{"compound": "CaAlGe", "space_group": "P-6m2", "method": "r²SCAN+rVV10", "formation energy from the elements [eV/atom]": -0.53}
{"compound": "rhombohedral RbBiTe2", "space_group": "R-3m", "method": "r²SCAN+rVV10", "lowest optical phonon frequency ω_opt(Γ) [cm-1]": 53, "frequency of the highest optical mode at the Γ point (LO–TO splitting included) [cm-1]": 144}
{"compound": "Ba2FeNbO6", "space_group": "P4/mmm", "method": "r2SCAN", "formation energy from the elements [eV/atom]": -2.84}
{"compound": "ErOBr", "space_group": "R-3m", "system": "temperature: 300", "method": "Boltzmann equation in r²SCAN+rVV10", "isotropic average of the lattice thermal conductivity tensor at 300 K (Boltzmann transport, r2SCAN meta-GGA) [W/m-K]": 12.13, "lattice thermal conductivity along the least conductive direction at 300 K (BTE, r2SCAN) [W/m-K]": 1.66, "ratio of the largest to the smallest principal lattice thermal conductivity at 300 K in r2SCAN with van der Waals interactions": 10.5, "mean phonon Γ/ω (r2SCAN+vdW, 300 K) [%]": 0.9, "ratio of coherence conductivity κ_c to total lattice thermal conductivity κ_L at 300 K (BTE with the r2SCAN functional) [%]": 1}
{"compound": "cubic Na3AgBr4", "space_group": "Pm-3m", "system": "element: Ag, at: R", "method": "r²SCAN, harmonic", "one-dimensional root-mean-square displacement of silver at 298 K from r2SCAN [Å]": 0.182}
{"compound": "monoclinic Na2BeCl4 (sodium tetrachloroberyllate)", "space_group": "Pc", "method": "r2SCAN", "electronic part of the relative permittivity (ε_el)": 2.41, "lowest optical phonon frequency ω_opt(Γ) [cm-1]": 47, "frequency of the highest optical mode at the Γ point (LO–TO splitting included) [cm-1]": 615}
{"compound": "scheelite-type CaZnF4", "method": "an independent-particle absorption spectrum (r²SCAN, shifted to HSE06's gap)", "Δn at 589 nm": 0.007, "index of refraction n for 589 nm light": 1.48, "computed absorption onset relative to the band gap [eV]": 0.07, "measured": "refractive index 1.465 (at 589 nm, in the basal plane)"}
{"compound": "tetragonal LaRu2P2", "space_group": "I4/mmm", "method": "PBEsol", "phonon-limited resistivity along the most conductive direction at 300 K [μΩ·cm]": 18.58, "electrical resistivity anisotropy ratio (max/min)": 3.67, "ρ(300 K) for 8 nm × 8 nm wire [μΩ·cm]": 23.5}
{"compound": "YNi5", "space_group": "P6/mmm", "method": "r²SCAN+rVV10", "maximum on-site magnetic moment [μ_B]": 0.51, "magnetisation μ_0M [T]": 0.28, "magnitude of the spin polarization at the Fermi level [%]": 51, "lowest energy among non-FM spin configurations, referenced to FM [meV per magnetic atom]": 27}
{"compound": "La4Sn3Sb8", "space_group": "Amm2", "method": "r²SCAN+rVV10", "ρ [g/cm3]": 6.96, "decomposition energy (negative if stable) [meV per atom]": -19, "E_coh [eV/atom]": 4.17, "N(E_F) [per eV per atom]": 0.29}
{"compound": "orthorhombic MgBe2Br6", "space_group": "Pmm2", "method": "r2SCAN", "electronic part of the relative permittivity (ε_el)": 3.16}
{"compound": "monoclinic TlCrSnS4", "space_group": "P2/m", "method": "r²SCAN+rVV10", "ρ [g/cm3]": 5.01, "decomposition energy (negative if stable) [meV per atom]": -10, "E_coh [eV/atom]": 3.86}
{"compound": "Ra2YSbO6", "space_group": "Fm-3m", "method": "r²SCAN+rVV10", "static dielectric constant ε_0": 17.6}
{"compound": "K2TaSbO6", "space_group": "Fm-3m", "method": "HSE06", "computed band gap [eV]": 4.44}
{"compound": "rhombohedral PbHgO2", "space_group": "R-3m", "method": "r²SCAN with spin-orbit coupling", "E_inv (r2SCAN, negative for inverted bands) [eV]": 2.07}
{"compound": "triclinic CuZnGeSi2As5", "space_group": "P1", "method": "HSE06", "net magnetic moment μ [μB per atom]": 0.00}